bare, unpassivated amorphous Al$_2$O$_3$, surface Al atom (bonded to 4 O; 1.8 Å below the surface's top heavy atom; one of 9 alike) by PBEsol ΔSCF on r2SCAN+rVV10 geometries (remark: one small patch, and a learned potential made the glass; its calibration, in a metal, may not carry over) => Al 2p3/2 photoelectron peak position on a vacuum-referenced binding-energy scale calibrated with one experimental line 79.87 eV